We ran WC on Te substituting for P in NbFeP (F-43m) (12.5% Te) and found that its calculated largest energy gap near the Fermi level is 0.374 eV and its calculated energy gap between occupied and unoccupied states is 0.000 eV.
We ran r²SCAN+D3(BJ) on W3MoS4TeSe3 (Pm) and found that its mean interatomic distance between selenium and its 3 nearest neighbouring atoms is 2.527 angstrom and its mean interatomic distance between tellurium and its 3 nearest neighbouring atoms is 2.704 angstrom.
When a 2D form of InGaS<sub>2</sub> (R3m, no. 160) (1 ML) is calculated with DFT-LDA (remark: doubtful), the E<sub>vac</sub> − E<sub>CBM</sub> is 4.69 eV.
We ran r²SCAN+D3(BJ) on a chlorine-for-oxygen substitution (Cl<sub>O</sub>) (site 5 of 6) in MgCdZnO<sub>3</sub> (P3m1, no. 156) (on 1 of 18 sublattice sites) (remark: doubtful) and found that its substitutional energy is 1.94 eV.
When a neutral carbon vacancy (V<sub>C</sub>) (site 1 of 2) in HfTa<sub>2</sub>C<sub>3</sub> (Immm, no. 71) (supercell size: 30 atoms, reference: pure elements) is calculated with PET-MAD-S 1.6 (machine-learned potential), the formation energy is 1.05 eV.
We ran WC on a (111) film of SrH2 (about 10 Å thick, with Br for the outermost H) and found that its ionisation energy is 6.48 eV.
We ran DFT (PBEsol) on the (111) facet of antifluorite dimagnesium germanide (film thickness 18.4 Å) and found that its calculated bandgap energy is 0.29 eV. In the lab, bulk Mg2Ge (antifluorite, Fm-3m) shows a band gap of 0.54 eV (298 K, indirect).
We ran RPBE on a slab cut parallel to the (110) plane of titania (roughly 8 angstroms thick) and found that its ionisation energy is 6.52 eV.
We ran PBE+D3(BJ) on a 2D form of Mo<sub>3</sub>S<sub>4</sub>Se<sub>2</sub> (Cm, no. 8) (number of layers: 2) (remark: doubtful) and found that its ionisation energy is 5.27 eV.
We ran DFT (r2SCAN) on a neutral Pt-on-Si antisite (5-fold site) in YPt2Si2 (P4/nmm) (30-atom cell) (remark: doubtful: the average over energy may be far from the value at the Fermi level itself, and can even change the other way) and found that its density of electronic states g(E) within roughly 0.4 eV on either side of the Fermi level is 0.408 states/eV per atom.
When a germanium-for-phosphorus substitution (Ge<sub>P</sub>) (site 5 of 5) in LiP<sub>5</sub> (Pna2<sub>1</sub>, no. 33) (on 1 of 20 sublattice sites) is calculated with DFT (PBE), the substitutional energy is 1.03 eV.
We ran r²SCAN+D3(BJ)-ATM on a tin-for-bismuth substitution (Sn<sub>Bi</sub>) (8-fold site) in Bi<sub>2</sub>SO<sub>5</sub> (Aem2, no. 39) (on 1 of 8 sublattice sites) and found that its total magnetization of the cell is 1 μB and its maximum site-projected spin moment is 0.144 μB.